Simulation summary

GGA-PBE gives the neutral H_i defect in Al2GaN3 [Cm] (24-atom cell, from the pure elements) a formation energy of 3.35 eV.
GGA-PBEsol gives the neutral V_Mg defect in ordered Mg0.5Cd0.5S [P3m1] (36-atom cell, from the pure elements) a formation energy of 5.99 eV.
GGA-PBEsol predicts that a neutral Ge-on-Si antisite (site 1 of 2) in GeSi3O8 [C2] (24-atom cell, from the pure elements) (remark: doubtful: it includes the strain energy of another functional's geometry) has a formation energy of 3.60 eV.
GGA-PBE gives the neutral Zn_Be defect (site 2 of 2) in ZnBe3O4 [I-42m] (under +0.5% of biaxial strain in the (001) plane, 32-atom cell, from the pure elements) (remark: doubtful: it includes the strain energy of another functional's geometry) a formation energy of 3.25 eV.
GGA-PBEsol gives the neutral V_O defect (next to 1 Au and 3 Sc) in InAu2ScO4 [P-3m1] (32-atom cell, from the pure elements) a formation energy of 4.05 eV.
GGA-PBEsol predicts that the neutral V_W defect in tetragonal tungsten silicide (27-atom cell, W-rich) has a formation energy of 3.37 eV.
r²SCAN gives the neutral V_Pt defect in PtIr7 [Cmmm] (32-atom cell, Ir-rich) a formation energy of 1.58 eV.
GGA-PBEsol gives a neutral Te vacancy in Cd2TeSe [P-4m2] (32-atom cell, from the pure elements) (remark: doubtful: it includes the strain energy of another functional's geometry) a formation energy of 2.70 eV.
DFT-LDA gives a neutral Ga vacancy (site 2 of 6) in Ga3As2Sb [P3m1] (36-atom cell, from the pure elements) (remark: doubtful: it includes the strain energy of another functional's geometry) a formation energy of 3.31 eV.
PBEsol+D3(BJ) gives the neutral V_Ag defect in SnAgLi2 [Fm-3m] (32-atom cell, from the pure elements) (remark: doubtful: it includes the strain energy of another functional's geometry) a formation energy of 0.95 eV.
PET-OMat-S (machine-learned potential) gives a neutral N vacancy (next to 2 Mo and 4 Ti) in TiMoN2 [C2/m] (32-atom cell, from the pure elements) a formation energy of 2.77 eV.
MACE-MPA-0 (machine-learned potential) gives the neutral V_As defect (site 1 of 4) in AlGa4PAs4 [P1] (30-atom cell, from the pure elements) a formation energy of 3.14 eV.